DFT results

[RPBE + transition-state theory with r2SCAN vibrations] trigonal Al3Pt2 (P-3m1), stoichiometric compound (remark: the same calculation in r2SCAN missed its lab check on diffusion in compounds; a lower path may exist): E_a of the formula-unit net-transport diffusivity (not tracer) at 300 °C, ∥ c = 4.16 eV, common logarithm of the c-axis net-transport diffusivity (not the tracer value) of whole formula units in cm²/s at 100 °C = -55.3, common logarithm of the c-axis net-transport diffusivity (not the tracer value) of whole formula units in cm²/s at 300 °C = -35.7, common logarithm of the c-axis net-transport diffusivity (not the tracer value) of whole formula units in cm²/s at 400 °C = -30.2
[RPBE + transition-state theory with r2SCAN vibrations] orthorhombic PdSi (Pnma), 0.2 at.% Si-rich (remark: the same calculation in r2SCAN missed its lab check on diffusion in compounds; a lower path may exist): E_a of the formula-unit net-transport diffusivity (not tracer) at 300 °C, ∥ c = 2.11 eV, common logarithm of the c-axis net-transport diffusivity (not the tracer value) of whole formula units in cm²/s at 100 °C = -30.7, common logarithm of the c-axis net-transport diffusivity (not the tracer value) of whole formula units in cm²/s at 300 °C = -20.4, common logarithm of the c-axis net-transport diffusivity (not the tracer value) of whole formula units in cm²/s at 400 °C = -17.6
[r2SCAN + transition-state theory with r2SCAN vibrations] Al3Ni (Pnma), 0.2 at.% excess Ni (remark: this method missed its lab check on diffusion in compounds; leaves out a mechanism that could be faster; a lower path may exist): local Arrhenius slope −k_B ∂ln D/∂(1/T) at 300 °C for net-transport, non-tracer D of whole formula units along b = 1.81 eV, log10 of the mass-transport (not tracer) diffusion coefficient of whole formula units in cm²/s at 100 °C along the b axis = -26.4, log10 of the mass-transport (not tracer) diffusion coefficient of whole formula units in cm²/s at 300 °C along the b axis = -17.9, log10 of the mass-transport (not tracer) diffusion coefficient of whole formula units in cm²/s at 400 °C along the b axis = -15.5, D_0 for net transport of whole formula units (not tracer), ∥ b = 0.009 cm²/s, diffusional activation volume, net transport of stoichiometric formula units rather than tracer, b direction = 1.05 atomic volumes
[PBEsol + transition-state theory with r2SCAN vibrations] orthorhombic HfSi2 (Cmcm), 0.2 at.% Hf-rich (remark: the same calculation in r2SCAN missed its lab check on diffusion in compounds; a lower path may exist): local Arrhenius slope −k_B ∂ln D/∂(1/T) at 300 °C for net-transport, non-tracer D of whole formula units along b = 2.68 eV, log10 of the mass-transport (not tracer) diffusion coefficient of whole formula units in cm²/s at 100 °C along the b axis = -42.2, log10 of the mass-transport (not tracer) diffusion coefficient of whole formula units in cm²/s at 300 °C along the b axis = -29.6, log10 of the mass-transport (not tracer) diffusion coefficient of whole formula units in cm²/s at 400 °C along the b axis = -26.1
[RPBE + transition-state theory with r2SCAN vibrations] orthorhombic ZrSi (Cmcm), 0.2 at.% Zr-rich (remark: the same calculation in r2SCAN missed its lab check on diffusion in compounds; a lower path may exist): E_a of the formula-unit net-transport diffusivity (not tracer) at 300 °C, ∥ c = 2.39 eV, common logarithm of the c-axis net-transport diffusivity (not the tracer value) of whole formula units in cm²/s at 100 °C = -35.9, common logarithm of the c-axis net-transport diffusivity (not the tracer value) of whole formula units in cm²/s at 300 °C = -24.6, common logarithm of the c-axis net-transport diffusivity (not the tracer value) of whole formula units in cm²/s at 400 °C = -21.5
[r2SCAN + transition-state theory with r2SCAN vibrations] orthorhombic TiSi2 (Cmcm), stoichiometric compound (remark: this method missed its lab check on diffusion in compounds; leaves out a mechanism that could be faster; a lower path may exist): E_a of the formula-unit net-transport diffusivity (not tracer) at 300 °C, ∥ c = 4.22 eV, common logarithm of the c-axis net-transport diffusivity (not the tracer value) of whole formula units in cm²/s at 100 °C = -55.8, common logarithm of the c-axis net-transport diffusivity (not the tracer value) of whole formula units in cm²/s at 300 °C = -35.9, common logarithm of the c-axis net-transport diffusivity (not the tracer value) of whole formula units in cm²/s at 400 °C = -30.4, D_0 for net transport of whole formula units (not tracer), ∥ c = 20 cm²/s, pressure-derived activation volume V_a of the formula-unit mass-transport diffusivity (non-tracer), along [001] = 1.58 atomic volumes
[RPBE + transition-state theory with r2SCAN vibrations] tetragonal CaAl4 (I4/mmm), 0.2 at.% Ca-rich (remark: the same calculation in r2SCAN missed its lab check on diffusion in compounds; a lower path may exist): E_a of the formula-unit net-transport diffusivity (not tracer) at 300 °C, ∥ c = 2.08 eV, common logarithm of the c-axis net-transport diffusivity (not the tracer value) of whole formula units in cm²/s at 100 °C = -28.9, common logarithm of the c-axis net-transport diffusivity (not the tracer value) of whole formula units in cm²/s at 300 °C = -19.1, common logarithm of the c-axis net-transport diffusivity (not the tracer value) of whole formula units in cm²/s at 400 °C = -16.3
[PBEsol + transition-state theory with r2SCAN vibrations] Pt2Si (I4/mmm), 0.2 at.% excess Pt (remark: the same calculation in r2SCAN missed its lab check on diffusion in compounds; a lower path may exist): E_a of the formula-unit net-transport diffusivity (not tracer) at 300 °C, ∥ c = 3.19 eV, common logarithm of the c-axis net-transport diffusivity (not the tracer value) of whole formula units in cm²/s at 100 °C = -44.3, common logarithm of the c-axis net-transport diffusivity (not the tracer value) of whole formula units in cm²/s at 300 °C = -29.3, common logarithm of the c-axis net-transport diffusivity (not the tracer value) of whole formula units in cm²/s at 400 °C = -25.1
[PBEsol + transition-state theory with r2SCAN vibrations] tetragonal W5Si3 (I4/mcm), stoichiometric compound (remark: the same calculation in r2SCAN missed its lab check on diffusion in compounds; leaves out a mechanism that could be faster; a lower path may exist): in-plane (basal) diffusion activation energy Q at 300 °C for net transport of entire formula units (not tracer diffusion) = 6.41 eV, base-10 logarithm of the in-plane (basal) formula-unit diffusion coefficient for net, non-tracer transport, in cm²/s, at 100 °C = -83.1, base-10 logarithm of the in-plane (basal) formula-unit diffusion coefficient for net, non-tracer transport, in cm²/s, at 300 °C = -52.9, base-10 logarithm of the in-plane (basal) formula-unit diffusion coefficient for net, non-tracer transport, in cm²/s, at 400 °C = -44.5
[r2SCAN + transition-state theory with r2SCAN vibrations] cubic AlOs (Pm-3m), stoichiometric compound (remark: this method missed its lab check on diffusion in compounds; uses lower magnetic states in which it wasn't relaxed; a lower path may exist): Arrhenius activation energy of the mass-transport diffusion coefficient of complete formula units (not a tracer coefficient) at 300 °C = 5.25 eV, log10[D_f.u. (cm² s⁻¹)] for net mass transport of complete formula units, not tracer diffusion, at 100 °C = -69.0, log10[D_f.u. (cm² s⁻¹)] for net mass transport of complete formula units, not tracer diffusion, at 300 °C = -44.3, log10[D_f.u. (cm² s⁻¹)] for net mass transport of complete formula units, not tracer diffusion, at 400 °C = -37.4, frequency factor D_0 for net diffusion of complete formula units, not tracer diffusion = 80 cm²/s, activation volume ΔV* of the net-transport diffusion coefficient of complete formula units (not a tracer coefficient) = 1.35 atomic volumes
[RPBE + transition-state theory with r2SCAN vibrations] tetragonal TiAl3 (I4/mmm), tI8 (D0_22) structure, exact stoichiometry (remark: the same calculation in r2SCAN missed its lab check on diffusion in compounds): in-plane (basal) diffusion activation energy Q at 300 °C for net transport of entire formula units (not tracer diffusion) = 3.90 eV, base-10 logarithm of the in-plane (basal) formula-unit diffusion coefficient for net, non-tracer transport, in cm²/s, at 100 °C = -52.1, base-10 logarithm of the in-plane (basal) formula-unit diffusion coefficient for net, non-tracer transport, in cm²/s, at 300 °C = -33.7, base-10 logarithm of the in-plane (basal) formula-unit diffusion coefficient for net, non-tracer transport, in cm²/s, at 400 °C = -28.6
[r2SCAN + transition-state theory with r2SCAN vibrations] tetragonal Al3Os2 (I4/mmm), 0.2 at.% Al-rich (remark: this method missed its lab check on diffusion in compounds; a lower path may exist; uses lower magnetic states in which it wasn't relaxed): in-plane (basal) diffusion activation energy Q at 300 °C for net transport of entire formula units (not tracer diffusion) = 3.81 eV, base-10 logarithm of the in-plane (basal) formula-unit diffusion coefficient for net, non-tracer transport, in cm²/s, at 100 °C = -53.1, base-10 logarithm of the in-plane (basal) formula-unit diffusion coefficient for net, non-tracer transport, in cm²/s, at 300 °C = -35.9, base-10 logarithm of the in-plane (basal) formula-unit diffusion coefficient for net, non-tracer transport, in cm²/s, at 400 °C = -30.9, frequency factor for net diffusion of entire formula units perpendicular to the c axis (not tracer diffusion) = 0.004 cm²/s, basal-plane activation volume for net diffusive transport of whole formula units (not tracer diffusion) = 0.73 atomic volumes